Simulation summary

GaAs (gallium monoarsenide) (F-43m), vacant As site at the As-core 30° Shockley partial dislocation, Burgers vector 1/6⟨112⟩, line along ⟨110⟩, glide plane (111), core structure: glide set, with its core atoms paired along the line, one defect per 16.0 Å of line | r²SCAN (remark: not checked against measurements) | transition level above the bulk valence band (+1/-1, in the bulk): 0.57 eV | transition level above the bulk valence band (-1/-3, in the bulk): 0.81 eV